Calculated properties

r2SCAN+rVV10 predicts that the etch step (*N)(*O)2SiF + HF(g) + HF(g) → (*N)(*O)SiF2 + *OH + HF(g) (HF breaking the Si-O back bond, with a second HF as the proton's relay) on amorphous Si2N2O terminated with 1.7 NH2, 3.4 OH and 3.4 NH groups per nm² (Si centre, starting bond lengths Si–F 1.59 Å, Si–O 1.62 Å, Si–O 1.62 Å, Si–N 1.70 Å, 1.62 Å bond cleaved, surface area per cell 1.18 nm²) (remark: one patch of a glass that a learned potential made; one site of one small amorphous model; the surface is metastable, as it has a lower form) has a Hirshfeld charge of the reacting Si atom (at the transition state) of 0.56 e.